Computed values

Within Boltzmann equation in r2SCAN+rVV10, Cl$_{2}$Hf in No. 194 (temperature: 300) is found to have an isotropically averaged lattice contribution to the thermal conductivity at 300 K (vdW-corrected r2SCAN) of 45.0 W/m-K, a lattice contribution to the thermal conductivity along the least conducting axis at 300 K, calculated by solving the BTE with the r²SCAN functional of 1.17 W/m-K, a κ$_{ph}$ anisotropy ratio (max/min, 300 K, r2SCAN-BTE) of 57.09, a mean phonon Γ/ω at 300 K (r2SCAN BTE) of 0.30 % and a fraction of the phonon thermal conductivity carried by interband tunneling at 300 K (r2SCAN BTE) of 0.00 %. Within HSE06 with spin-orbit coupling, BeZnSn2As4 in I-4 is found to have an n-region electron density-of-states mass m$_{de}$ of 0.27 m_e and a calculated smallest vertical gap relative to the band gap E$_{g}$ of 0.00 eV. Within hybrid DFT (HSE06), Gd8W9Mo3O48 in R3 (remark: without LO-TO splitting) is found to have a highest-frequency Γ mode without LO–TO splitting of 1030 1/cm. Within r2SCANh, La$_{4}$O$_{24}$Pb$_{4}$Ti$_{7}$ in No. 143 is found to have a ΔE$_{f}$ of -3.08 eV per atom.